{"formula": "TiZrSi₂", "sg": "No. 31", "case": "+1% isotropic strain within the (001) plane", "xc": "PBE", "DOS near EF (about ±0.2 eV) [states/eV per atom]": 0.287}